Computed values

compound; symmetry; system; method; remark; result
Fe4IrPdGe2 (iron iridium palladium germanide); P-4m2, no. 115; -; PBEsol; -; magnetic moment per atom 1.16 μ_B/atom
Pb2Hf2ZrO8; C2/m; at 20 GPa; MGGAC; -; calculated energy gap 3.26 eV
YScN2 (yttrium scandium nitride); C2, no. 5; -; vdW-DF-cx; doubtful: it includes the strain energy of another functional's geometry; formation energy -2.23 eV atom⁻¹
HfK2HF5; Amm2, no. 38; at 4 gigapascals; HSE06+BSE; -; "Eb (lowest direct exciton) 1.913 eV; lowest dipole-allowed exciton energy 5.024 eV; strong-absorption onset (α = 10 μm⁻¹) 4.838 eV; R at 589 nm 6.834 %; refractive index at 589 nm 1.708"
intermetallic Ni2PdSn2; P3m1, no. 156; -; r2SCAN; -; formation energy -0.29 eV atom⁻¹
Ba2SnTe3; C2/c; +1.5% biaxial strain in the (001) plane, other dimensions held; AM05; -; conduction-band effective mass 0.33 m_e
intermetallic MnFe8Pd3; Pmmm, no. 47; -; r2SCAN; -; K0 165 GPa
MgCd2HgSe4 (magnesium cadmium mercury selenide); P3m1, no. 156; -; LDA; -; formation energy -0.63 eV atom⁻¹
CaLaSe2; P4/mmm; -; PBEsol; -; atomic volume 26.5 Å3/atom
SrPdO3; P63/mmc; on the lattice of BaPdO3; SCAN; -; conduction-band effective mass 1.11 m_e
B2PSb; Pmc21, no. 26; -; LDA; -; calculated energy gap 0.25 eV
Al5InAs4P2; P3m1, no. 156; at 4 gigapascals; DD-r²SCANH; -; calculated energy gap 2.36 eV